Simulation summary

According to GGA-PBEsol, an added Sn atom in CoSi2 in Fm-3m (having taken the site of one Si, which it pushed off) (remark: not checked against measurements; a lower pair with a displaced host atom isn't counted) has a formation energy relative to the most stable Sn site in the extreme Co-rich limit, where a native defect has zero formation energy of 1.55 eV, a formation energy relative to the most stable Sn site in the extreme Si-rich limit, where a native defect has zero formation energy of 1.12 eV and a formation energy above that of the most favorable Sn site, for chemical potentials at the middle of their allowed range of 1.34 eV.